First-principles data

Crystal, Symmetry, Case, Functional, Remark, Result
PdPtRhCr, P4mm, -, HSE06, -, net magnetic moment μ 0.00 μ_B/atom
TaZr2S2Se4, P3m1, on the lattice of TaMo2S2Se4, r2SCAN+rVV10, -, N(E) within ~0.2 eV of E_F 0.424 states/eV per atom
TiRbBr₃, P6₃/mmc, -2.4% (112̄0) biaxial strain, LDA, doubtful, spin polarisation near the Fermi level 60.69 %
MnCuNaSe₂, Cm, +0.8% (001) biaxial strain, PBEsol, -, computed electronic band gap 0.67 eV
ZnMgRh₂Ti₂, C2/m, -, SCAN+rVV10, doubtful: it includes the strain energy of another functional's geometry, formation enthalpy -0.63 eV/atom
orthorhombic-I HfO₂, Pbca, +4.5% shear deformation between [001] and [010], r2SCAN, -, nearest-neighbor distance averaged over all atoms 2.060 Å; distance from hafnium to the closest atom in its first coordination shell 2.017 Å; maximum first-shell bond length around hafnium 2.225 Å
Sc3FeO6, Cmc21, no spin, r2SCAN, -, energy relative to the ferromagnetically initialized state 2358 meV per Fe atom
dhcp Al, P6₃/mmc, -, LDA, without LO-TO splitting, maximum zone-center phonon frequency (no LO-TO splitting) 322 cm^-1
Cu₂CsP, I4₁/amd, under 2 GPa pressure, PBEsol, -, computed smallest valence-to-conduction band gap at the same k-point 0.810 eV
YAuOTe, Cmme, -, SevenNet-l3i5 (machine-learned potential), -, VRH shear modulus G 24.70 GPa; polycrystalline Young's modulus (Hill) 66.36 GPa; Poisson's ratio ν_H in the Hill approximation 0.343; longitudinal sound velocity v_l (polycrystalline) 3.528 km s⁻¹; polycrystalline shear wave velocity 1.723 km s⁻¹; Debye temperature from elastic wave velocities 207.5 K
FePtNi14, Amm2, -1.5% biaxial strain in the (100) plane, HISS, -, computed electronic band gap 0.00 eV
Ag5CuO2Te, P4/mmm, -, MACE-MPA-0 (machine-learned potential), -, formation enthalpy -0.13 eV/atom
Ca2MnI6, P-31m, at 0.5 GPa, rev-vdW-DF2, -, net magnetic moment μ 0.56 μ_B/atom
Cu2MnGa, Fm-3m, -, rVV10, -, formation enthalpy 0.01 eV/atom
Co4ZnGaN2, P-6m2, -, PET-OMat-S (machine-learned potential), -, formation enthalpy -0.04 eV/atom
Ag5Ga3, C2/m, -, PET-OMat-S (machine-learned potential), without LO-TO splitting, maximum zone-center phonon frequency (no LO-TO splitting) 168 cm^-1